Computed values

MoPt12 (space group Im-3, No. 204) by revTPSS => atomic volume 15.5 Å3/atom
LuO3Sb (space group R3m, No. 160) by MACE-MPA-0 (machine-learned potential) => atomic volume 17.1 Å3/atom
Hf3Ta2AlC2 (space group P3m1) by PET-OMat-S (machine-learned potential) => wavenumber of the lowest-lying optical phonon at the Brillouin zone centre (negative if imaginary) 39.33 cm-1
Al2BIn3P6 (space group P3m1, No. 156) by HSE => computed smallest direct gap 0.599 eV
AgNi4Se8 (space group F-43m, No. 216), +1.6% axial strain in the [111] direction by DFT-LDA => DOS near E_F (about ±0.4 eV) 0.623 states/eV per atom
CrLuO4 (space group C2/c, No. 15) by GGA-PBEsol (remark: doubtful: it relaxed to a cell whose proportions differ from the given one's by over 8%) => enthalpy of formation -2.64 eV per atom
titanite-type CaGe2O5 (space group C2/c, No. 15), +2.4% (100) biaxial strain by r²SCAN => a 6.550 Å, lattice parameter b 9.021 Å, unit-cell parameter c 7.062 Å, density 4.634 g/cc, ⟨d_NN⟩ 1.863 Å, shortest O–neighbor distance in the first coordination shell 1.766 Å; vs lab value: unstrained CaGe2O5 (phase not stated): density 4.86 g/cm³
gamma-titanium aluminide, +0.75% axial strain in the [110] direction by EAM (force field) => total energy per atom referenced to zero strain 0.098 meV atom⁻¹, uniaxial stress (tension positive) 0.240 GPa
C2H6N4Se2 (space group P2_1/c, No. 14), at p = 4.5 GPa by BEEF-vdW => hole eff. mass (directional harmonic avg.) 1.515 m0
Ag2ZnSiTe4 (space group I-4) by r²SCAN => Debye temperature from elastic constants 190.7 K
YMnC2 (space group Cmcm), spins up-down-up-down by GGA-PBEsol => computed band-gap energy 0.00 eV
Al2AsGa2N3 (space group P3m1, No. 156), -2.4% axial strain in the [0001] direction by LAK => DOS near E_F (about ±0.2 eV) 0.064 states/eV per atom
Ge2HgNi8Zn5 (space group Cmmm, No. 65), +2.4% (001) biaxial strain by MGGAC => DOS near E_F (about ±0.4 eV) 0.459 states/eV per atom
Pb2MgSnSe2S2 (space group Pm) by GGA-PBEsol => density 6.608 g/cc, ⟨d_NN⟩ 2.818 Å, a 7.170 Å, lattice parameter b 4.097 Å, unit-cell parameter c 20.01 Å, angle between the a and c axes of the conventional cell 90.45 degrees
B2OTi3 (space group Immm, No. 71) by r²SCAN => density 4.665 g/cc, ⟨d_NN⟩ 2.196 Å
KNaO6Ta2 (space group Amm2, No. 38) by MACE-MPA-0 (machine-learned potential) => enthalpy of formation -2.81 eV per atom